DFT results

| Formula | Symmetry | Case | Functional | Remark | Result |
|---|---|---|---|---|---|
| Ag3VSe4 | #31 | Mo at the vanadium position, 1-in-4 replacement | HSE06 | - | calculated gap between filled and empty levels 0.499 eV; net spin moment of the cell 1 μB; largest spin moment on one atom 0.730 μB |
| In6GaP4As3 | #8 | - | PBEsol | - | calculated gap between filled and empty levels 0.023 eV |
| chalcopyrite zinc tin antimonide | - | - | rev-vdW-DF2 | - | calculated gap between filled and empty levels 0.022 eV |
| PbN3Br | Pnma | C substituting for N (site 3 of 3), 1 in 24 | revPBE0 | - | calculated gap between filled and empty levels 2.236 eV; net spin moment of the cell 1 μB; largest spin moment on one atom 0.282 μB |
| Cd5Hg3Se6Te2 | #1 | neutral native Hg interstitial, supercell of 32 atoms | HSE06 | - | calculated gap between filled and empty levels 0.190 eV |
| SnPtS2Te2 | #6 | neutral Sn-on-S antisite (next to 1 Pt and 2 Sn), supercell of 24 atoms | HSE06+D3(BJ) | - | calculated gap between filled and empty levels 0.000 eV |
| NaLuPd6O8 | #200 | neutral vacancy on the O sublattice, supercell of 32 atoms | BEEF-vdW | - | calculated gap between filled and empty levels 0.000 eV |
| Zn2Mo3O8 | #186 | Si at the O position (next to 2 Mo and 1 Zn), 1-in-16 replacement | r2SCAN | - | calculated gap between filled and empty levels 0.000 eV |
| Pb4Sn2S3Se3 | #8 | Tl at the Pb position (site 1 of 4), 25% Tl doping | HSE06 | - | calculated gap between filled and empty levels 0.000 eV |
| BaInSb | Pnma | Ge substituting for Sb, 1 in 8 | HSE06 | - | calculated gap between filled and empty levels 0.000 eV |
| AsOF | #33 | Sn at the As position, 1-in-8 replacement | DD-r²SCANH | - | calculated gap between filled and empty levels 4.115 eV; net spin moment of the cell 1 μB; largest spin moment on one atom 0.462 μB |
| Ge3Si11 | Cm | Mg substituting for Si (site 4 of 11), 3.03% Mg | GFN1-xTB (tight binding) | - | calculated gap between filled and empty levels 0.000 eV |
| Pb4Sn3Se2Te5 | #8 | neutral vacancy on the Te sublattice (site 5 of 5), supercell of 42 atoms | HSE06 | - | calculated gap between filled and empty levels 0.172 eV |
| hexagonal perovskite Ba3LaRu2O9 | - | - | WC | - | calculated gap between filled and empty levels 0.000 eV |
| Cs3HSe2O8 | #12 | P at the O position (site 2 of 3), 12.5% P doping | LDA | - | calculated gap between filled and empty levels 0.580 eV |
| SrLaAgSTe2 | #63 | Sb at the Te position, 1-in-12 replacement | HSE06 | - | calculated gap between filled and empty levels 0.000 eV |
| zeta-niobium pentoxide | - | Y at the Nb position, 8.33% Y doping | HSE06 | - | calculated gap between filled and empty levels 2.082 eV; net spin moment of the cell 2 μB; largest spin moment on one atom 0.697 μB |
| Hg7Se2Te5 | Cm | Bi substituting for Te (site 2 of 5), 20% Bi | HSE06 | - | calculated gap between filled and empty levels 0.000 eV |
| InAlN2 | #31 | neutral native N interstitial, supercell of 32 atoms | LDA | - | calculated gap between filled and empty levels 0.386 eV |
| Cu2HgSnS3Se | Cm | Cl substituting for Se, 1 in 4 | r2SCAN | - | calculated gap between filled and empty levels 0.000 eV |
| Hf3Ti2Se8Te2 | - | S at the Se position (site 1 of 8) in a sheet, 1-in-16 replacement | PBEsol | - | calculated gap between filled and empty levels 0.000 eV |
| Cd5B3O9F | #8 | neutral vacancy on the B sublattice (site 2 of 2), supercell of 36 atoms | HSE06 | - | calculated gap between filled and empty levels 2.310 eV; net spin moment of the cell 1 μB; largest spin moment on one atom 0.364 μB |
| MnSn4Te5 | #79 | - | HISS | not the ground state | calculated gap between filled and empty levels 0.136 eV; largest spin moment on one atom 4.677 μB |
| 2H-tungsten ditelluride | - | Al at the W position, 1-in-8 replacement | rVV10 | doubtful: the moment doesn't fit the electron count, so bands are partly filled on this k-mesh | calculated gap between filled and empty levels 0.000 eV |